DFT results

Compound	Symmetry	System	Method	Lowest optical phonon at the zone centre (negative if imaginary) [cm⁻¹]
ZrRh2Li	P4/mmm, No. 123	+3.6% shear strain between [110] and [001]	SOGGA11	108.8
LaNiRuSn2	I-4m2, No. 119	-	HSE12s	84.94